DFT results

r2SCAN ΔSCF on r2SCAN+rVV10 geometries run on clean (100)-oriented TiN surface, Ti atom (bonded to 4 F, and to N of the surface) of intact adsorbed TiF4, surface concentration Γ = 0.86 nm⁻² (remark: its lab check passed, but had no case like this; less sure for a transition metal in a compound) finished: Ti 2p3/2 BE shift from the substrate signal = 0.70 eV, Ti 2p3/2 XPS shift due to initial-state effects, measured from the substrate's own peak = 0.99 eV, core-hole screening contribution to the Ti 2p3/2 BE shift relative to the substrate signal = -0.29 eV
PBEsol ΔSCF on r2SCAN+rVV10 geometries run on hydroxyl-covered anatase TiO2(001) with a terminal OH density of 4.7 × 10¹⁴ cm⁻², surface Ti atom (bonded to 6 O; 1.5 Å below the adsorbate-free surface's top heavy atom; one of 2 alike) beside intact adsorbed HfBr4, surface concentration Γ = 0.78 nm⁻² (remark: its lab check passed, but had no case like this; the real surface's full reconstruction is left out; less sure, as electrons probably drifted into a level that the hole pulls down; less sure for a transition metal in a compound) finished: Ti 2p3/2 BE shift from the substrate signal = -0.35 eV